Computed values

At the r²SCAN level, Rb₂SF₆ (space group P3̄m1, trigonal) shows an E_form of -2.2 eV atom⁻¹.
At the r²SCAN level, CsTl₂CrTe₃ (space group Pm, monoclinic) shows an E_form of -0.6 eV atom⁻¹.
According to r2SCAN+rVV10, HgAs2 (space group I4122) has an E_form of 0.0 eV atom⁻¹.
According to r²SCAN, Cs₃Ba₂Pa₃O₁₁ (space group P4/mmm, tetragonal) has an E_form of -3.2 eV atom⁻¹.